DFT results

MgSn2GeO4 in I4mm, #107 | DFT-LDA (remark: doubtful: it includes the strain energy of another functional's geometry) | energy of mixing from MgSn3O4 and MgGe3O4 in the I4mm structure: 9.253 meV/atom